DFT results

Calculations on Sn on In's site next to a vacancy of P in zinc-blende InP in F-43m (in its lowest form at each charge) with HSE (remark: it may have changed its form) yield a transition level above the valence band top at -2% biaxial strain in the (001) plane in the most favourable orientation (+2/0) of 0.513 eV.
Calculations on the point defect Au_Ge in Ge (minimum-energy configuration at every charge state) with HSE (remark: the spin is unsure; a charge isn't stable at this strain) yield a transition level above the valence band top at -2% biaxial strain in the (001) plane in the most favourable orientation (+1/0) of 0.297 eV and a transition level above the valence band top at +2% biaxial strain in the (001) plane in the most favourable orientation (+1/0) of 0.014 eV.